Formula, Space group, Case, Theory, Remark, Result
"silanol-terminated SiO2 (α-cristobalite, (101) face) with 4.9 single ≡Si–OH sites per nm²", -, "Mo atom (in Cl3H2MoO2; bonded to 2 O and 3 Cl, and to O of the surface) of the adsorbed product of the step O-MoOCl3* + H2O → O-MoCl3(OH)2* (earlier: MoOCl4 binds at O-H and loses Cl as HCl), surface concentration Γ = 0.61 nm⁻²", r2SCAN ΔSCF on r2SCAN+rVV10 geometries, "its lab check passed, but had no case like this; its calibration, in a metal, may not carry over; the product may have lower forms; less sure, as electrons probably drifted into a level that the hole pulls down; functionals disagree widely; less sure for a transition metal in a compound", "core-level Mo 3d5/2 binding energy (from the vacuum level of the adsorbate-free surface, calibrated to one measured line) 239.58 eV"
AlB2-type B2Lu, P6/mmm, r2SCAN lattice parameters and atomic positions, PBEsol + Boltzmann transport with a constant mean free path, the same calculation in r2SCAN missed its lab check, apparent carrier density from the size of the mean Hall coefficient at 295 K 40.1 ×10²² cm⁻³; Hall mobility at 295 K per nm of mean free path 0.153 cm²/(V s)
amorphous Si3N4 with 4.3 NH2 and 4.3 NH per nm², -, "reaction MoOF4 → MoOF3* + F*, 1.16 nm² cell", r2SCAN+rVV10, not checked against measurements; its edge-sharing tetrahedra may be unusually reactive; one patch of a glass that a learned potential made; other bonds change too; the slab has a lower form, reaction energy (from the separated reactants to the adsorbed products) -2.10 eV
pair of neutral Ti and Mo atoms in vacuum, -, "lowest state found, a positive value means Mo is the positive end of the dipole", scalar-relativistic r2SCAN, -, dipole moment (0.6 Å apart) -5.01 D; dipole moment (0.7 Å apart) -3.29 D; dipole moment (0.8 Å apart) -1.57 D; dipole moment (0.9 Å apart) 0.45 D; dipole moment (1 Å apart) 1.03 D; dipole moment (1.1 Å apart) 0.72 D
gaseous Mo(NtBu)2(NH2), -, name: amidobis(tert-butylimido)molybdenum, r2SCAN-D4//ωB97X-D3(BJ), not checked against measurements, vertical ionization energy 6.94 eV; adiabatic ionization energy 6.49 eV; vertical electron affinity 0.71 eV; adiabatic electron affinity 0.95 eV; anion vertical detachment energy 0.92 eV
"Si dangling bond bonded to two Si atoms and one O atom near the SiO2/strained Si0.75Ge0.25(001) interface, Si0.75Ge0.25 at the in-plane lattice constant of Si", -, "0.7 Å into the Si0.75Ge0.25 from interface 2, total charge 0, reaction: Si-H + HF → Si-F + H2", RPBE, one path at one site in one model; an end point may not be fully relaxed; the products have a lower arrangement; not checked against measurements, reverse barrier 1.29 eV; reaction energy (final less initial state) -0.08 eV
Cl at the Ir(111)/Ti(0001) coincidence interface, -, "occupying the Ir lattice site 0.2 Å from the boundary plane, 1.02 nm² of interface per impurity atom, 16:13 surface cell coincidence, in-plane misorientation 13.9°, Ti slab strained by 2.7% and 2.7%", r2SCAN, "not checked against measurements; an idealized interface, with no sites tried inside the Ti; the interface's composition is only metastable; a lower structure may exist; a lower, rearranged form isn't counted; the solute relaxes over 1 Å off that site", segregation energy from a substitutional site in bulk Ir (negative if bound) -2.13 eV
"t-Hf0.5Zr0.5O2 (112) slab in vacuum (P42/nmc, 8 cation layers)", -, "Miller indices referred to a 3.6 × 3.6 × 5.2 Å cell, alternating Hf and Zr planes, 5 H2O adsorbed per 37 Å² cell on each surface", r2SCAN+rVV10, "not checked against measurements; the film left that phase as it relaxed, and what it became depends on the search; some molecules are loosely bound and turn easily; sensitive to the arrangement of H", magnitude of the difference between its faces' vacuum levels 0.01 eV